{"formula": "RuYSi", "sg": "No. 62", "xc": "PBEsol+DMFT", "largest lasting moment of a d shell in the paramagnet [μB]": 0.073, "largest instantaneous moment of a d shell [μB]": 1.464, "mass enhancement of the quasiparticles": 1.069}
{"formula": "Ni2Se3 (0001)", "sg": "No. 167", "case": "5.2 Å thick film", "xc": "PBEsol+DMFT", "largest lasting moment of a d shell in the paramagnet [μB]": 0.371, "largest instantaneous moment of a d shell [μB]": 1.117, "mass enhancement of the quasiparticles": 1.465}
{"formula": "CrLiCs2Br6", "sg": "No. 164", "xc": "PBEsol+DMFT", "largest lasting moment of a d shell in the paramagnet [μB]": 3.161, "largest instantaneous moment of a d shell [μB]": 3.331}
{"formula": "TaTi8 (110)", "sg": "No. 139", "case": "12.2 Å thick film", "xc": "PBEsol+DMFT", "largest lasting moment of a d shell in the paramagnet [μB]": 0.399, "largest instantaneous moment of a d shell [μB]": 1.733, "mass enhancement of the quasiparticles": 1.270}
{"formula": "Ni4MnSc", "sg": "No. 216", "xc": "PBEsol+DMFT", "largest lasting moment of a d shell in the paramagnet [μB]": 3.783, "largest instantaneous moment of a d shell [μB]": 3.889}
{"formula": "Al2MnV", "sg": "No. 123", "case": "Re dopant on a Mn site (Re(Mn)), 1 out of 8", "xc": "PBEsol+DMFT", "largest lasting moment of a d shell in the paramagnet [μB]": 2.594, "largest instantaneous moment of a d shell [μB]": 2.960}
{"formula": "jimboite (Mn3B2O6)", "case": "S dopant on an O site (SO) (site 1 of 2), 1 out of 24", "xc": "PBEsol+DMFT", "remark": "not the ground state", "largest lasting moment of a d shell in the paramagnet [μB]": 4.884, "largest instantaneous moment of a d shell [μB]": 4.895}
{"formula": "FeGa7N", "sg": "No. 107", "xc": "PBEsol+DMFT", "largest lasting moment of a d shell in the paramagnet [μB]": 2.240, "largest instantaneous moment of a d shell [μB]": 2.545}
{"formula": "double perovskite NbAlSr2O6", "case": "P dopant on an Al site (PAl), 1 out of 4", "xc": "PBEsol+DMFT", "largest lasting moment of a d shell in the paramagnet [μB]": 0.478, "largest instantaneous moment of a d shell [μB]": 1.470}
{"formula": "Al12Mo", "sg": "No. 204", "xc": "PBEsol+DMFT", "largest lasting moment of a d shell in the paramagnet [μB]": 0.057, "largest instantaneous moment of a d shell [μB]": 1.694}
{"formula": "GaLi3Cs2O4", "sg": "No. 72", "case": "Ni dopant on a Li site (NiLi) (site 2 of 2), 1 out of 12", "xc": "PBEsol+DMFT", "largest lasting moment of a d shell in the paramagnet [μB]": 0.970, "largest instantaneous moment of a d shell [μB]": 1.027}
{"formula": "PtCo2Rh", "case": "film, in (100) orientation,, approximately 7 Å thick", "xc": "PBEsol+DMFT", "largest lasting moment of a d shell in the paramagnet [μB]": 1.641, "largest instantaneous moment of a d shell [μB]": 1.909, "mass enhancement of the quasiparticles": 3.611}
{"formula": "tetragonal Ta5Si3", "case": "Fe dopant on a Ta site (FeTa) (site 3 of 3), 5% Fe-doped", "xc": "PBEsol+DMFT", "largest lasting moment of a d shell in the paramagnet [μB]": 1.891, "largest instantaneous moment of a d shell [μB]": 2.369}
{"formula": "Ti2Co3IrPt2", "sg": "C2/m", "xc": "PBEsol+DMFT", "largest lasting moment of a d shell in the paramagnet [μB]": 0.534, "largest instantaneous moment of a d shell [μB]": 1.589, "mass enhancement of the quasiparticles": 1.677}
{"formula": "NiCoRu2 (11-20)", "sg": "No. 187", "case": "6.5 Å thick film", "xc": "PBEsol+DMFT", "largest lasting moment of a d shell in the paramagnet [μB]": 1.100, "largest instantaneous moment of a d shell [μB]": 1.744, "mass enhancement of the quasiparticles": 1.931}
{"formula": "Zn5Rh2La (010)", "sg": "No. 71", "case": "3.7 Å thick film", "xc": "PBEsol+DMFT", "largest lasting moment of a d shell in the paramagnet [μB]": 0.021, "largest instantaneous moment of a d shell [μB]": 1.003, "mass enhancement of the quasiparticles": 1.024}
{"formula": "AlGaCo2Ir2Ti2", "sg": "No. 115", "case": "neutral Co on the Ti site (CoTi) (site 1 of 2), simulation box of 32 atoms", "xc": "PBEsol+DMFT", "largest lasting moment of a d shell in the paramagnet [μB]": 1.404, "largest instantaneous moment of a d shell [μB]": 1.782}
{"formula": "GaCo4La", "sg": "No. 187", "xc": "PBEsol+DMFT", "largest lasting moment of a d shell in the paramagnet [μB]": 0.750, "largest instantaneous moment of a d shell [μB]": 1.601}
{"formula": "PtCo5MoTa", "sg": "No. 38", "xc": "PBEsol+DMFT", "largest lasting moment of a d shell in the paramagnet [μB]": 0.344, "largest instantaneous moment of a d shell [μB]": 1.786}
{"formula": "D019 PtCo3", "xc": "PBEsol+DMFT", "largest lasting moment of a d shell in the paramagnet [μB]": 0.905, "largest instantaneous moment of a d shell [μB]": 1.668}
{"formula": "Al3PtTi2 (010)", "sg": "No. 65", "case": "12.0 Å thick film", "xc": "PBEsol+DMFT", "largest lasting moment of a d shell in the paramagnet [μB]": 0.530, "largest instantaneous moment of a d shell [μB]": 1.732, "mass enhancement of the quasiparticles": 1.358}
{"formula": "NiPdCo4 (11-20)", "sg": "No. 156", "case": "3.8 Å thick film", "xc": "PBEsol+DMFT", "largest lasting moment of a d shell in the paramagnet [μB]": 1.650, "largest instantaneous moment of a d shell [μB]": 1.905, "mass enhancement of the quasiparticles": 4.459}
{"formula": "TaCoGe", "sg": "P-43m", "xc": "PBEsol+DMFT", "largest lasting moment of a d shell in the paramagnet [μB]": 0.074, "largest instantaneous moment of a d shell [μB]": 1.427, "mass enhancement of the quasiparticles": 1.093}
{"formula": "LiNbO3-type TiMgO3", "case": "Mn dopant on a Ti site (MnTi), 25% Mn-doped", "xc": "PBEsol+DMFT", "largest lasting moment of a d shell in the paramagnet [μB]": 2.948, "largest instantaneous moment of a d shell [μB]": 3.150}
{"formula": "2H-CuAlO2", "sg": "P63/mmc", "case": "Ag substituting for Cu, 1 in 8", "xc": "PBEsol+DMFT", "largest lasting moment of a d shell in the paramagnet [μB]": 0.000, "largest instantaneous moment of a d shell [μB]": 0.365}
{"formula": "VMoNb2S8", "sg": "No. 25", "xc": "PBEsol+DMFT", "largest lasting moment of a d shell in the paramagnet [μB]": 0.747, "largest instantaneous moment of a d shell [μB]": 1.895}
{"formula": "Al3Ni2Mn", "sg": "No. 123", "case": "Hg dopant on an Al site (HgAl) (13-fold site), 1 out of 12", "xc": "PBEsol+DMFT", "largest lasting moment of a d shell in the paramagnet [μB]": 2.791, "largest instantaneous moment of a d shell [μB]": 3.125}
{"formula": "Ga2Rh2Sr (100)", "sg": "No. 139", "case": "4.3 Å thick film", "xc": "PBEsol+DMFT", "largest lasting moment of a d shell in the paramagnet [μB]": 0.045, "largest instantaneous moment of a d shell [μB]": 1.096, "mass enhancement of the quasiparticles": 1.095}
{"formula": "MnHfSi", "sg": "No. 62", "case": "As dopant on a Si site (AsSi), 12.5% As-doped", "xc": "PBEsol+DMFT", "largest lasting moment of a d shell in the paramagnet [μB]": 1.689, "largest instantaneous moment of a d shell [μB]": 2.486}
{"formula": "FeCrCoO4", "sg": "No. 74", "case": "Pb dopant on a Fe site (PbFe), 1 out of 4", "xc": "PBEsol+DMFT", "remark": "not the ground state", "largest lasting moment of a d shell in the paramagnet [μB]": 4.770, "largest instantaneous moment of a d shell [μB]": 4.793}
{"formula": "NiBa2B2O6", "sg": "No. 12", "xc": "PBEsol+DMFT", "largest lasting moment of a d shell in the paramagnet [μB]": 1.891, "largest instantaneous moment of a d shell [μB]": 1.919}
{"formula": "SnMnF6", "sg": "No. 2", "case": "Mg dopant on a Mn site (MgMn), 1 out of 4", "xc": "PBEsol+DMFT", "largest lasting moment of a d shell in the paramagnet [μB]": 4.916, "largest instantaneous moment of a d shell [μB]": 4.924}